Simulation summary

crystal  system  method  remark  indium-115 quadrupolar coupling C_Q [MHz]  EFG asymmetry parameter η
low-density amorphous InGaZnO4 (5.53 g/cm³)  In atom (bonded to 5 O at 2.03 to 2.40 Å), pristine structure from quench run 1  r2SCAN meta-GGA  such values missed their lab check, which had only other elements; a learned potential made the glass; the sign means little, as η is near 1  256  0.96